Calculated properties

Calculations on Fe_Co in fluorite-type cobalt disilicide (1 in 8) with DFT (PBEsol) yield a lattice parameter a of 5.316 Å, an average distance from the impurity site to the 8 nearest atoms of 2.297 Å and a relative change in mean atomic volume of 0.196 %.
With PBE+D3(BJ), we obtain for Ga4SSe2Te (space group No. 10) a lattice parameter a of 6.580 Å, a cell length b of 3.822 Å, a lattice parameter c of 16.07 Å and an angle between the a and c axes of the conventional cell of 90.70 degrees.
Calculations on I_Se in 2H-MoSSe (under +1.5% of biaxial strain in the (0001) plane, 12.5% I) with PBE+D3(BJ) yield a lattice parameter a of 3.260 Å, a lattice parameter c of 12.42 Å, an average distance from the impurity site to the 3 nearest atoms of 2.779 Å and a relative change in mean atomic volume of 0.958 %.
With DFT-LDA, we obtain for Ge3Pd2Pt4 (space group No. 38) a lattice parameter a of 3.472 Å, a cell length b of 11.56 Å, a lattice parameter c of 6.588 Å, a theoretical density of 15.21 g/cm3, an average nearest-neighbor distance ⟨dNN⟩ of 2.480 Å and a shortest interatomic distance of 2.424 Å.
With DFT (PBE), we obtain for Au substituting for Hg in Cd3Hg3S3Te2Se (space group P31m) (1 in 9) a lattice parameter a of 7.557 Å, a lattice parameter c of 7.253 Å, an average distance from the impurity site to the 4 nearest atoms of 2.633 Å and a relative change in mean atomic volume of -1.042 %.
Calculations on P substituting for Se in HfReS2Se2 (space group P-6m2) (under +2.4% of biaxial strain in the (0001) plane (on the ordered crystal's own axes), 1 in 8) with rev-vdW-DF2 yield a lattice parameter a of 3.525 Å, a lattice parameter c of 12.07 Å, an average distance from the impurity site to the 3 nearest atoms of 2.530 Å and a relative change in mean atomic volume of -1.560 %.
With rVV10, we obtain for GeMgO4Sn2 (space group No. 6) a lattice parameter a of 5.941 Å, a cell length b of 3.985 Å, a lattice parameter c of 6.136 Å, a theoretical density of 4.714 g/cm3, an average nearest-neighbor distance ⟨dNN⟩ of 2.067 Å and an angle between the a and c axes of the conventional cell of 105.0 degrees.
With DFT (PBEsol), we obtain for Bi_Ge in GeO8Si2Sn (space group No. 65) (1 in 4) a lattice parameter a of 6.222 Å, a cell length b of 6.378 Å, a lattice parameter c of 5.827 Å, an average distance from the impurity site to the 6 nearest atoms of 2.141 Å and a relative change in mean atomic volume of 3.813 %.
With DFT (PBE), we obtain for MoN2Zr (space group No. 187) a lattice parameter a of 3.007 Å, a lattice parameter c of 5.640 Å, a theoretical density of 8.092 g/cm3, an average nearest-neighbor distance ⟨dNN⟩ of 2.200 Å and a shortest interatomic distance of 2.161 Å.
With r2SCAN meta-GGA, we obtain for Ta_Pa in protactinium mononitride (space group No. 225) (1 in 27) a lattice parameter a of 4.923 Å, an average distance from the impurity site to the 6 nearest atoms of 2.285 Å and a relative change in mean atomic volume of -1.326 %.
With PBE+D3(BJ), we obtain for beta-gallium monosulfide (space group No. 194) a lattice parameter a of 3.607 Å and a lattice parameter c of 15.48 Å. Experimentally, it has a = 3.59, c = 15.49 Å (hexagonal, layered).
With DFT (PBE), we obtain for Al substituting for Si (next to 2 Co and 2 Ni) in Co3Ni2Si10 (space group C2/m) (3.33% Al) a lattice parameter a of 12.61 Å, a cell length b of 3.800 Å, a lattice parameter c of 9.354 Å, an average distance from the impurity site to the 4 nearest atoms of 2.396 Å and a relative change in mean atomic volume of 0.509 %.
With DFT (PBE), we obtain for Li2AgSb (space group Cmcm) a lattice parameter a of 8.091 Å, a cell length b of 7.385 Å, a lattice parameter c of 5.545 Å, a theoretical density of 4.882 g/cm3, an average nearest-neighbor distance ⟨dNN⟩ of 2.786 Å and a shortest interatomic distance of 2.736 Å.
Calculations on P substituting for S in sulvanite Cu3NbS4 (space group P-43m) (6.25% P) with DFT (PBEsol) yield a lattice parameter a of 5.413 Å, an average distance from the impurity site to the 4 nearest atoms of 2.320 Å and a relative change in mean atomic volume of 0.017 %.
Calculations on Ni substituting for Fe in ScBi2FeO6 (space group R3) (1 in 4) with DFT (PBE) yield a lattice parameter a of 5.693 Å, a lattice parameter c of 14.32 Å, an average distance from the impurity site to the 6 nearest atoms of 2.025 Å and a relative change in mean atomic volume of -1.314 %.
With r²SCAN+D3(BJ), we obtain for Mo4S3Se4Te (space group Pm) a lattice parameter a of 5.669 Å, a cell length b of 3.279 Å and a lattice parameter c of 12.93 Å.